Calculated properties

Calculations on SnTiBa₂O₆ (Fm3̄m, no. 225) with PBE yield a m_e* of 0.47 m_0.

Calculations on InAl2B3N6 (Amm2) with PBE+D3(BJ) (remark: doubtful) yield a hole eff. mass (directional harmonic avg.) of 1.034 m_0.

With LDA+U, we obtain for CsLiMoSe4 (F-43m) a volume per atom of 43 A^3/atom.

Calculations on CuAl2-type RhZr₂ with LDA yield an electronic DOS in a window of about ±0.2 eV centered on the Fermi energy of 1.373 states/eV per atom.